Calculations on Rh2Pd2Pt (space group Cmcm) with r²SCAN (remark: metallic, and in good metals electrons carry most of the heat) yield a ratio of bulk to shear moduli (K/G) of 2.60, a v_l of 5.01 km/s, a transverse wave speed c_T of 2.53 km/s, a v_m of 2.83 km/s, a T_Debye of 346 K and a κ_L,min of 0.94 W/m·K. Calculations on TaNiPtCu (space group I-4m2) with r²SCAN (remark: metallic, and in good metals electrons carry most of the heat) yield a ratio of bulk to shear moduli (K/G) of 3.35, a v_l of 4.71 km/s, a transverse wave speed c_T of 2.18 km/s, a v_m of 2.45 km/s, a T_Debye of 306 K and a κ_L,min of 0.89 W/m·K.